Calculated properties

- clean W(110) surface, bis(cyclopentadienyl)dimethylhafnium adsorbed on a full inhibitor layer of butanal (bound by butanal → C4H7O* + ½ H2; 4.0 per nm²), less one molecule per cell,, 1.48 nm² surface unit cell: r2SCAN+rVV10 (remark: not checked against measurements) molecular adsorption energy (negative if bound) -0.94 eV
- clean Cu(111) surface, H2O adsorbed on a full inhibitor layer of butylphosphonic acid (bound by BuPO3H2 → PC4H10O3* + ½ H2; 5.4 per nm²), 1.48 nm² surface unit cell: rev-vdW-DF2//r2SCAN+rVV10 (remark: r2SCAN+rVV10 missed its lab check on layers' densities and losses; includes a rearrangement of the surface) molecular adsorption energy (negative if bound) 0.06 eV